DFT results

TiTaN2 (No. 59) was studied in OFR2, where its calculated VBM–CBM gap equals 0.00 eV.
Zr2Ir2BiSb (P-4m2) was studied in B3PW91, where its calculated VBM–CBM gap equals 1.96 eV.
NaKO (No. 160) was studied in r²SCAN, where its calculated VBM–CBM gap equals 1.94 eV.
ScZn2 (P6/mmm) (-3% biaxial strain in the (0001) plane) was studied in HSE06, where its calculated VBM–CBM gap equals 0.00 eV.